## Mn2PtNi9 (space group P4/mmm)
PET-OMat-S (machine-learned potential) results
enthalpy of formation: -0.10 eV/atom

## ZnHfP₂ (space group R3m)
DFT (PBEsol) results
enthalpy of formation: -0.35 eV/atom

## AsBiSe₂Te (space group R3m)
MACE-MPA-0 (machine-learned potential) results
remark: doubtful: it includes the strain energy of another functional's geometry
enthalpy of formation: -0.16 eV/atom

## ordered Na₀.₅Li₀.₅S (space group P6₃/mmc)
SevenNet-l3i5 (machine-learned potential) results
enthalpy of formation: -0.82 eV/atom